Calculated properties

PBEsol gives SrTiO3 (P4mm) (at a pressure of 5 GPa) (remark: doubtful) a shortest Sr–neighbor distance in the first coordination shell of 2.726 Å and a maximum first-shell Sr–neighbour separation r_max of 2.737 Å.